TaGe2 in P4/nmm by WC (remark: doubtful: it includes the strain energy of another functional's geometry) => energy relative to the P6222 structure 97.54 meV/atom